Compound; Space group; System; Theory; Remark; Result
monoclinic hafnium oxide; P21/c; Ti–Al complex (TiHf–AlHf), charge 0, spin 1/2, about C1 symmetry, nucleus: Ti with 7 O at 1.89 to 2.31 Å, part of the defect, 2.24 Å from the atom with the most spin; DFT-HSE06; "transition-metal guests' couplings missed their lab check; a lower, rearranged state exists"; "A_iso(⁴⁷Ti) 2.30 MHz; dipolar hyperfine constant T for ⁴⁷Ti (A∥ = a_iso + 2T) -0.11 MHz"
anatase titanium dioxide; I41/amd; Co incorporated on the Ti sublattice (CoTi), charge +1, spin 1, about Cs symmetry, nucleus: Ti with 6 O at 1.93 to 1.97 Å, 3.72 Å from the atom with the most spin; DFT-HSE06; "hardly checked against measurements for such a metal; a lower, rearranged state exists"; "A_iso(⁴⁷Ti) -0.90 MHz; dipolar hyperfine constant T for ⁴⁷Ti (A∥ = a_iso + 2T) -0.19 MHz"
B1 magnesium oxide; -; Ti–Sc complex (TiMg–ScMg), charge 0, spin 3/2, about C2v symmetry, nucleus: Ti with 6 O at 2.17 to 2.23 Å, part of the defect and with the most spin; r²SCAN on HSE06 geometries; "transition-metal guests' couplings missed their lab check; much of the isotropic part may be the PAW potential's error; the orbital term is left out, and may be large; in a test radical the isotropic part was over 25% off the all-electron value"; A_iso(⁴⁷Ti) 10.2 MHz
monoclinic zirconia; -; Ti–Ca complex (TiZr–CaZr), charge -1, spin 1/2, about C1 symmetry, nucleus: Ti with 6 O at 1.84 to 2.15 Å, part of the defect, 2.83 Å from the atom with the most spin; DD-PBE0 on HSE06 geometries; "transition-metal guests' couplings missed their lab check; this charge is never the stable one"; "A_iso(⁴⁷Ti) 2.02 MHz; dipolar hyperfine constant T for ⁴⁷Ti (A∥ = a_iso + 2T) -0.13 MHz"